| compound | case | functional | remark | ΔE$_{bulk}$ of the parent phase relative to the m-phase (P21/c) [meV per cation] |
|---|---|---|---|---|
| a free-standing (001) film of 3 cation layers cut from polar orthorhombic (Pca21) Hf0.5Zr0.5O2 | polar axis c, Hf and Zr in alternate planes, 1×2 cell, with 1 × (O²⁻ added on the positive face and O²⁻ taken off on the negative face) per 53 Å² cell | HSE06 on r²SCAN+rVV10 geometries | not checked against measurements | 67.1 |